DFT results

compound  system  theory  remark  result
α-cristobalite SiO₂(101) surface with 4.9 single silanol groups per nm²  C atom (in a molecule with no bond to the surface; bonded to 3 C and Ru; one of 3 alike) of intact adsorbed (2,4-dimethylpentadienyl)(ethylcyclopentadienyl)ruthenium, adsorption density 0.61 nm⁻²  r2SCAN ΔSCF on r2SCAN+rVV10 geometries  not checked against measurements  core-level C 1s binding-energy shift (relative to C bonded to 3 C and Ru in gaseous Ru(EtCp)(dmpd), a mean over 3 such atoms) 0.24 eV; initial-state part of the C 1s shift (relative to C bonded to 3 C and Ru in gaseous Ru(EtCp)(dmpd), a mean over 3 such atoms) 0.81 eV; final-state (screening) part of the C 1s shift (relative to C bonded to 3 C and Ru in gaseous Ru(EtCp)(dmpd), a mean over 3 such atoms) -0.57 eV
amorphous Al2O3 with 7.2 F per nm²  C atom (bonded to 2 O) of intact adsorbed CO2, coverage 0.90 per nm²  PBEsol ΔSCF on r2SCAN+rVV10 geometries  not checked against measurements; one small patch, and a learned potential made the glass; the surface is metastable, as it has a lower form; less sure, as electrons probably drifted into a level that the hole pulls down  core-level C 1s binding-energy shift (relative to C bonded to 2 O in gaseous CO2) 0.65 eV